Calculated properties

When the complex of an interstitial C atom and a substitutional S_Mo defect in molybdenum (Mo) in Im-3m, #229 (supercell of 108 sites, d_pair = 2.79 Å, no host neighbors in common, CN(C–Mo) = 5) is calculated with r2SCAN meta-GGA, the change in relaxation volume upon pair formation is 2.2 Å^3, the maximum displacement d_max of the host atoms is 0.36 angstrom, the Bader charge on C is -1.36 e, the minimum C-Mo distance is 1.94 angstrom, the Bader charge on S is -0.98 e and the minimum S-Mo distance is 2.40 angstrom. When interstitial N paired with Rh substituting for Cu in copper (Cu) in Fm-3m, #225 (supercell of 108 sites, pair distance 3.09 Å, 3 shared host neighbours, N with 6 neighbouring Cu) is calculated with r2SCAN meta-GGA, the change in relaxation volume upon pair formation is -0.3 Å^3, the maximum displacement d_max of the host atoms is 0.15 angstrom, the Bader charge on Rh is -0.41 e, the minimum Rh-Cu distance is 2.54 angstrom, the off-center displacement of Rh is 0.03 angstrom and the Bader charge on N is -1.19 e. When the H-N interstitial pair in iridium (Ir) in Fm-3m, #225 (supercell: 108 sites, separation: 4.12 Å, shared host neighbors: none, Ir neighbors: 6 for H, 4 for N) is calculated with r2SCAN meta-GGA, the change in relaxation volume upon pair formation is 0.0 Å^3, the maximum displacement d_max of the host atoms is 0.24 angstrom, the Bader charge on H is 0.00 e, the minimum H-Ir distance is 1.89 angstrom, the Bader charge on N is -0.85 e and the minimum N-Ir distance is 1.91 angstrom. We ran r2SCAN meta-GGA on the C-O interstitial pair in metallic rhodium (Rh) in Fm-3m, #225 (supercell: 108 sites, separation: 4.15 Å, shared host neighbors: none, Rh neighbors: 6 for C, 4 for O) and found that its change in relaxation volume upon pair formation is -0.2 Å^3, its maximum displacement d_max of the host atoms is 0.27 angstrom, its Bader charge on C is -0.56 e, its minimum C-Rh distance is 2.00 angstrom, its Bader charge on O is -0.85 e and its minimum O-Rh distance is 1.91 angstrom.